Simulation summary

With PET-OMAD-S (machine-learned potential), we obtain for AlCdInO4 (#160) (7.5 GPa) a volume of 11.7 Å³ per atom.
Calculations on InBAs2 (#146) with LDA yield a volume of 21.7 Å³ per atom.
With PBE+D3(BJ), we obtain for ordered Cd0.5Hg0.5Se (#160) (-1% equibiaxial strain in (0001)) a volume of 28.8 Å³ per atom.
With PBEsol, we obtain for ordered Na2S0.5Se0.5 (#123) (+1% equibiaxial strain in (001)) a volume of 24.6 Å³ per atom.